Computed values

DFT-HSE06 predicts that beta-germanium nitride has a calculated lowest direct bandgap of 3.74 eV and a density of 5.29 g/cc. As measured, Ge3N4 (hexagonal) has a density of 5.25 g/cm³ (powder, 298 K).
r2SCAN+U+rVV10 predicts that the (100) facet of titanyl nitrate (I212121, no. 24) (remark: perhaps lowered by a distortion) has a specific surface energy of 0.34 J m-2.
DFT-HSE06 predicts that Te24O49 (P1, no. 1) has a bandgap calculated with spin–orbit coupling (SOC) of 4.04 eV.
DFT-HSE06 gives Au17InAl18S36 (Amm2, no. 38) a bandgap calculated with spin–orbit coupling (SOC) of 1.06 eV, a density of 6.02 g/cc and an energy relative to the most stable decomposition products of 15 meV atom⁻¹.
rev-vdW-DF2 gives the (001) surface of Ta7PdTe (P4/nmm) a work function of 4.34 eV.
r2SCAN+U+rVV10 predicts that Cs2La2Ti3O10 (C2/c, no. 15) has a volume per atom of 14.3 Å3/atom.
DFT-HSE06 predicts that CuRhP2O7 (P21, no. 4) has a calculated lowest direct bandgap of 2.10 eV.
DFT-r2SCAN predicts that the (0001) facet of Ni2PtIn2Ga4 (P-3m1, no. 164) (no spin) has a work function of 4.39 eV.
DFT-r2SCAN gives Ca2ScAlO5 (Pnma, no. 62) a total magnetic moment per atom of 0.00 μB/atom.
r2SCAN+rVV10 gives Hf10Ta2Be4HgSi8Te4 (Cmmm, no. 65) an elongation of the Wulff shape of 1.04, a flatness of the Wulff construction of 8.35, a Wulff area ratio A_{hkl}/A_total for the dominant form of 81 %, a mean specific surface energy of the Wulff polyhedron of 0.43 J m-2 and a degree of sphericity of the equilibrium crystal habit of 0.48.
DFT-r2SCAN gives Cs3Ge8Si15 (Pm-3n, no. 223) a density of 4.04 g/cc, an energy relative to the most stable decomposition products of 95 meV atom⁻¹, a crystal binding energy relative to isolated atoms of 3.95 eV per atom and a DOS at EF of 0.39 per eV per atom.
r2SCAN+rVV10 predicts that the (110) facet of HgZn2GaAsSe3 (Pmm2, no. 25) has a specific surface energy of 0.64 J m-2.